alpha-Al2O3, at 6 GPa / DFT (PBEsol) / static dielectric constant 9.7; vs observed: Al2O3 (R-3c) at ambient pressure: static permittivity 9.7 (at 10 GHz, substrate)